Formula & Space group & Case & Method & Remark & Result \\
\hline
CuScS2 & I-42d & +2.25% shear strain between [001] and [110] & SevenNet-0 (machine-learned potential) & - & E$_{strain}$ 0.758 meV atom⁻¹; τ$_{shear}$ 0.503 GPa \\
ZrS$_{2}$Br$_{2}$ & C2/m, no. 12 & biaxially strained by +2% in the (001) plane & PET-OMat-S+D3(BJ) (machine-learned potential) & - & E$_{strain}$ 5.104 meV atom⁻¹; average of the two in-plane principal stresses (tension taken as positive) 1.543 GPa \\
Ru & - & -1% axial strain in the [1$\bar{1}$00] direction & GFN1-xTB (tight binding) & - & E$_{strain}$ 1.526 meV atom⁻¹; uniaxial stress (+ tensile, − compressive) -3.879 GPa \\
rock-salt TiN & Fm-3m & +3.6% shear strain between [001] and [110] & PET-OMAD-S (machine-learned potential) & - & E$_{strain}$ 4.906 meV atom⁻¹; τ$_{shear}$ 4.610 GPa \\
Sn$_{2}$CdPbSe$_{4}$ & P2/m, no. 10 & +1.5% axial strain in the [100] direction & PET-MAD-S 1.6 (machine-learned potential) & - & E$_{strain}$ 0.965 meV atom⁻¹; uniaxial stress (+ tensile, − compressive) 0.776 GPa \\
MgHgZnCdTe4 & Cm & -3% biaxial strain in the (010) plane, other dimensions held & GGA-PBEsol & - & E$_{strain}$ 18.03 meV atom⁻¹; average of the two in-plane principal stresses (tension taken as positive) -3.087 GPa \\
CdZn2S2Se & C222 & +1.5% biaxial strain in the (001) plane, other dimensions held & r²SCAN & - & E$_{strain}$ 4.445 meV atom⁻¹; average of the two in-plane principal stresses (tension taken as positive) 2.272 GPa \\
Hg$_{2}$Tl$_{2}$RbCsS$_{4}$ & P2, no. 3 & biaxially strained by -0.5% in the (001) plane & PET-OMat-S (machine-learned potential) & - & E$_{strain}$ 0.077 meV atom⁻¹; average of the two in-plane principal stresses (tension taken as positive) -0.063 GPa \\
InSc$_{3}$Sr$_{2}$O$_{8}$ & Cm, no. 8 & biaxially strained by +1.5% in the (100) plane & SevenNet-0 (machine-learned potential) & - & E$_{strain}$ 4.052 meV atom⁻¹; average of the two in-plane principal stresses (tension taken as positive) 3.247 GPa \\
Zn4SSeTe2 & Cm & -1.5% uniaxial strain along [010] & Stillinger-Weber (force field) & - & E$_{strain}$ 2.015 meV atom⁻¹; uniaxial stress (+ tensile, − compressive) -1.761 GPa \\
SiO$_{2}$ & P6$_{3}$22, no. 182 & +2.4% uniaxial deformation along [0001], cell otherwise fixed & GGA-PBEsol & - & E$_{strain}$ 6.607 meV atom⁻¹; uniaxial stress (+ tensile, − compressive) 5.530 GPa \\
Fe$_{2}$Sr$_{2}$OS$_{2}$Cl$_{2}$ & I4/mmm, no. 139 & -2% axial strain in the [001] direction & MACE-MPA-0 (machine-learned potential) & - & E$_{strain}$ 1.729 meV atom⁻¹; uniaxial stress (+ tensile, − compressive) -1.298 GPa \\
InNa$_{3}$I$_{2}$Cl$_{4}$ & P$\bar{1}$, no. 2 & biaxially strained by +3% in the (001) plane & r²SCAN & - & E$_{strain}$ 4.689 meV atom⁻¹; average of the two in-plane principal stresses (tension taken as positive) 0.807 GPa \\
SbNTe & P2$_{1}$/c, no. 14 & under biaxial strain of +3% in the (001) plane, other dimensions fixed & PET-OMat-S+D3(BJ) (machine-learned potential) & doubtful: it relaxed to a cell whose proportions differ from the given one's by over 8% & E$_{strain}$ 2.485 meV atom⁻¹; average of the two in-plane principal stresses (tension taken as positive) 0.352 GPa \\
GeSi$_{2}$ & P3m1, no. 156 & -1.2% axial strain in the [0001] direction & WC & - & E$_{strain}$ 1.595 meV atom⁻¹; uniaxial stress (+ tensile, − compressive) -2.018 GPa \\
PdSeO$_{3}$ & P2$_{1}$/m, no. 11 & biaxially strained by -0.8% in the (001) plane & rVV10 & - & E$_{strain}$ 0.125 meV atom⁻¹; average of the two in-plane principal stresses (tension taken as positive) -0.159 GPa \\
Mg2C & Fm-3m & -1.5% biaxial strain in the (001) plane & BLYP & - & E$_{strain}$ 5.332 meV atom⁻¹; average of the two in-plane principal stresses (tension taken as positive) -4.294 GPa \\
orthorhombic ZnGeN2 & Pna21 & +2% uniaxial strain along [100] & GGA-PBEsol & - & E$_{strain}$ 3.683 meV atom⁻¹; uniaxial stress (+ tensile, − compressive) 5.249 GPa \\
Zn3Al & C2/m & +2% biaxial strain in the (010) plane & GGA-PBEsol & doubtful: the k-mesh, or the interpolation on it, may be too coarse & E$_{strain}$ 4.149 meV atom⁻¹; average of the two in-plane principal stresses (tension taken as positive) 1.545 GPa \\
SrGeF6 & Fm-3m & -2.4% biaxial strain in the (111) plane & SevenNet-0 (machine-learned potential) & - & E$_{strain}$ 2.635 meV atom⁻¹; average of the two in-plane principal stresses (tension taken as positive) -0.919 GPa \\
AlScN$_{2}$ & P4/mmm, no. 123 & biaxially strained by +0.8% in the (001) plane & GGA-PBEsol & - & E$_{strain}$ 1.681 meV atom⁻¹; average of the two in-plane principal stresses (tension taken as positive) 3.524 GPa \\
TiSe$_{3}$ & P2$_{1}$/m, no. 11 & applied [010]–[100] shear of +3.6% & r2SCAN+D3(BJ) & - & E$_{strain}$ 2.359 meV atom⁻¹; τ$_{shear}$ 0.962 GPa \\
SnZnCu$_{2}$S$_{3}$Se & P1, no. 1 & +2% axial strain in the [010] direction & GGA-PBEsol & - & E$_{strain}$ 1.270 meV atom⁻¹; uniaxial stress (+ tensile, − compressive) 1.029 GPa \\
Pb$_{3}$Mg$_{2}$S$_{3}$Se$_{2}$ & R$\bar{3}$m, no. 166 & biaxially strained by +1% in the (10$\bar{1}$0) plane & MACE-MPA-0 (machine-learned potential) & - & E$_{strain}$ 1.299 meV atom⁻¹; average of the two in-plane principal stresses (tension taken as positive) 0.842 GPa \\
Zr$_{2}$N$_{2}$Te & P6$_{3}$/mmc, no. 194 & biaxially strained by +1% in the (0001) plane & PET-MAD-S 1.6 (machine-learned potential) & - & E$_{strain}$ 2.861 meV atom⁻¹; average of the two in-plane principal stresses (tension taken as positive) 2.693 GPa \\
MgZrN2 & I41/amd & -3% biaxial strain in the (001) plane & MS-PBEl & - & E$_{strain}$ 30.80 meV atom⁻¹; average of the two in-plane principal stresses (tension taken as positive) -14.57 GPa \\
Rb2HgGeSe4 & I-42m & -1.5% biaxial strain in the (100) plane & rSCAN & - & E$_{strain}$ 2.770 meV atom⁻¹; average of the two in-plane principal stresses (tension taken as positive) -0.902 GPa \\
GaBP$_{2}$ & P$\bar{4}$m2, no. 115 & biaxially strained by +1.2% in the (110) plane & PET-OMat-S (machine-learned potential) & - & E$_{strain}$ 2.707 meV atom⁻¹; average of the two in-plane principal stresses (tension taken as positive) 2.284 GPa \\
4H-ZnS & P6$_{3}$mc, no. 186 & -1% axial strain in the [11$\bar{2}$0] direction & r²SCAN & - & E$_{strain}$ 0.603 meV atom⁻¹; uniaxial stress (+ tensile, − compressive) -0.986 GPa \\
ZrTiTe4 & P2/m & +1.8% shear strain between [010] and [100] & vdW-DF3-opt1 & - & E$_{strain}$ 0.607 meV atom⁻¹; τ$_{shear}$ 0.390 GPa \\
Ga$_{5}$P$_{4}$Sb & Imm2, no. 44 & biaxially strained by +1% in the (100) plane & r²SCAN & - & E$_{strain}$ 2.409 meV atom⁻¹; average of the two in-plane principal stresses (tension taken as positive) 1.741 GPa \\
delta′-NbN & P63/mmc & +1.5% uniaxial strain along [1-100] & CHGNet 0.3.0 (machine-learned potential) & - & E$_{strain}$ 0.641 meV atom⁻¹; uniaxial stress (+ tensile, − compressive) 1.242 GPa \\